Simulation summary

- Sn₄RuMg (I4/mcm, tetragonal), structure optimized with r2SCAN: r2SCAN v_F (Fermi-surface average) 5.82 ×10⁵ m/s
- Ca2SnGe2 (P4/mbm), r2SCAN structure: PBEsol v_F (Fermi-surface average) 6.62 ×10⁵ m/s